Simulation summary

Hf3TiS8, sheet, +3% biaxial strain in its plane by DFT (r2SCAN) -> energy relative to the unstrained cell 20.38 meV/atom, mean in-plane stress, positive in tension 2.740 N/m
tetragonal Ba2CuSi2O7 (P-421m) by r2SCAN+rVV10 -> largest spin moment on one atom 0.700 μB
rhombohedral barium bismuthate by AM05 -> calculated band gap 0.4 eV
CrSi (P21/c) by DFT (r2SCAN) -> density 5.682 g/cm³, mean distance to the nearest neighbour 2.364 Å, lattice constant a 4.471 Å, lattice constant b 4.439 Å, lattice constant c 5.304 Å, β of the conventional cell 117.2 °; vs observed: CrSi (B20, P213): density = 5.38 g/cm³
Ca2Au4Zn3Ga (P-4m2), -1.5% uniaxial strain along [110] by DFT (PBEsol) -> energy relative to the unstrained cell 0.691 meV/atom, uniaxial stress, positive in tension -0.743 GPa
NiCu2Al3 (P4/mmm), on the lattice of AuCu2Al3 by DFT (PBEsol) -> density of states within about 0.2 eV of the Fermi level 0.313 states/eV per atom
tetragonal Mo4Ru5Al (P4/mmm) by DFT-LDA -> calculated band gap 0.0 eV
C4H8CuN2O4 (P21/c) by rVV10 (remark: doubtful) -> electron effective mass 4.23 electron masses
rhombohedral InAl6P6Sb (R3m) by PET-OMAD-S (machine-learned potential) (remark: without LO-TO splitting) -> highest zone-center phonon 456 cm⁻¹
triclinic C6H6N2O2Te (P-1), +1% biaxial strain in the (001) plane by r2SCAN+D3(BJ) -> volume 12 Å³ per atom
cubic Rh7Tl (Fm-3m) by r2SCAN+SOC -> density of states within about 0.2 eV of the Fermi level 1.085 states/eV per atom
tetragonal V2PdCu (P4/mmm), +3% shear strain between [001] and [110] by SCAN -> calculated band gap 0.0 eV
CuNCO (Cm), +3.6% uniaxial strain along [010], other dimensions held by DFT-LDA -> electron effective mass 1.52 electron masses
monoclinic C2N2Se4 (P21/c) by rVV10 -> volume 24 Å³ per atom
tetragonal RhNi3Al4 (P4/mmm) by rVV10 -> volume 13 Å³ per atom
monoclinic PbTi4O9 (C2) by DFT (r2SCAN) -> formation energy -3.0 eV per atom